{"compound": "Nb4 Pt1", "space_group": "Fmmm, No. 69", "method": "WC", "electronic DOS in a window of about ±0.2 eV centered on the Fermi energy [states/eV per atom]": 1.065}